Formula  Space group  System  Functional  Result
Ta₆WMo  I4/mmm, No. 139  W_Mo (q = 0) center, pure-element reservoirs, 32-atom supercell  DFT (PBEsol)  formation energy 0.20 eV
Co₃Cu  P4/mmm, No. 123  (110)-oriented surface, d_slab = 3.5 Å  hybrid DFT (HSE06)  density of states within about 0.2 eV of the Fermi level 0.238 states/eV per atom; spin polarisation near the Fermi level -35.20 %; largest spin moment on one atom 2.140 μB